First-principles data

## alpha-MoB2(11-20) surface, 10.6 Å thick
r2SCAN results
work function: 5.3 eV